Formula, Space group, Case, Functional, Frequency below which heat is carried (50%) [cm-1], Frequency below which heat is carried (90%) [cm-1]
LiRhS₄, P2₁/c, at 300 K, r2SCAN meta-GGA, 88, 173
Ca2Mn(PO4)2·2H2O, P-1, at 300 K, r2SCAN+U, 76, 206